DFT results

W_i in amorphous HfO2, charge +5, mean over cells by DFT-r2SCAN (remark: a learned potential made the glass) => Bader charge of W in the initial state of the migration 2.76 e, total magnetic moment in the initial state of migration 1 μ_B, NN distance of W (initial state, IS, of the migration path) 1.83 Å, lattice strain energy of the amorphous network before the migration jump 12.12 eV
W(001)/o-Hf0.5Zr0.5O2/W(001) capacitor, W atom (bonded to 1 N at 1.90 Å and 9 W at 2.66 to 3.40 Å; bonded to the added N; in the electrode's outer plane that the polarization points away from) at N on O's site (1.8 Å into the orthorhombic Hf0.5Zr0.5O2 from the electrode's outer plane that the polarization points away from) in a stack by DFT-r2SCAN (remark: one small model of the interface) => Bader partial charge q of tungsten (ground state) 0.43 e
ordered Hf0.5Zr0.5O2 in Pc, #7, Ga_Hf-W_Hf, polar orthorhombic phase, Hf and Zr in alternate (001) planes, charge +1, atom: W with 7 O at 1.84 to 2.23 Å, part of the defect by DFT-r2SCAN => ground-state q_Bader(W) 3.07 e
clean W(110), surface W atom (bonded to 10 W, and to 2 F of the adsorbate; 0.1 Å above the adsorbate-free surface's top heavy atom; one of 2 alike) beside reacted SF4 (split into S (on W) and 4 × F (on W)), coverage 0.88 per nm² by r²SCAN on r²SCAN+rVV10 geometries (remark: other products may be lower) => ground-state partial charge on W from Bader analysis 0.32 e, Bader charge on W in the core-hole state, including the charge of the hole -0.19 e, initial-state ΔBE(W 4f7/2) range across like atoms (max − min) 0.15 eV